DFT results

Crystal	Space group	System	Theory	Remark	Result	lab value
Ag1 In1 Sr6	C2/m, #12	neutral V$_{Sr}$ defect (13-fold site), 32-atom supercell	DFT-r2SCAN	-	electronic DOS in a window of about ±0.4 eV centered on the Fermi energy 0.964 states/eV per atom	-
Fe1 O3 Sc1	Pnma, #62	-	DFT-PBEsol	doubtful	formation enthalpy -2.4 eV per atom	-
W7Mo	R-3m	neutral Mo vacancy, 32-atom cell, Mo-rich	PET-MAD-S 1.6 (machine-learned potential)	-	E$_{form}$ 3.2 eV	-
Cu1 La3 S7 Si1	P6$_{3}$, #173	In$_{Si}$ defect, substitution level 1/4	DFT-r2SCAN	-	unit cell dimension a 10.34 Å; cell parameter along the c axis 5.930 Å; average bond length at the dopant site (4 nearest neighbors) 2.436 Å; atomic volume change ΔΩ/Ω$_{0}$ 0.921 %	-
F6 Pb1 Zn1	R$\bar{3}$, #148	(10$\bar{1}$0) slab, 7.6 Å thick film	DFT-HSE06	doubtful: it includes the strain energy of another functional's geometry	γ$_{surf}$ 0.6 J/m^2	-
Cd1 Cu1 Gd1	P$\bar{6}$2m, #189	(10$\bar{1}$0) slab, 12.8 Å thick film	HSE03	-	electronic DOS in a window of about ±0.2 eV centered on the Fermi energy 0.702 states/eV per atom; degree of spin polarisation around E$_{F}$ 28.99 %; highest spin moment of any atom 7.417 μ_B	-
Ag2 Ca1 Ge1 Si1	I4mm, #107	neutral Ge$_{Si}$ defect, 25-site supercell, all Δμ = 0 relative to the elemental phases	DFT-HSE06	doubtful: it includes the strain energy of another functional's geometry	E$_{form}$ -0.1 eV	-
Sc2InSe	R-3m	(11-20) surface, 7.3 Å film	r2SCAN+SOC	doubtful: it includes the strain energy of another functional's geometry	γ$_{surf}$ 1.0 J/m^2	-
λ-manganese(IV) oxide	-	(001) slab, 6.0 Å thick film	DFT-HSE06	not the ground state	computed energy gap 2.5 eV	bulk MnO2 (β): band gap 0.26 eV (thermal gap from intrinsic conduction, intrinsic conductivity vs temperature)
S10 Ta1 Zr4	C2/m, #12	2D form, layer number N = 1	SCAN+rVV10	-	WF 5.4 eV	-
ordered Hg$_{0.5}$Zn$_{0.5}$S$_{0.5}$Te$_{0.5}$	I2$_{1}$2$_{1}$2$_{1}$, #24	neutral V$_{Zn}$ defect, 32-site supercell, all Δμ = 0 relative to the elemental phases	r2SCAN+SOC	doubtful: it includes the strain energy of another functional's geometry	E$_{form}$ 2.3 eV	-
Pd9AuSn2	P4/mmm	neutral Pd vacancy (site 2 of 4), 24-atom cell	DFT-PBEsol	-	electronic DOS in a window of about ±0.4 eV centered on the Fermi energy 0.789 states/eV per atom	-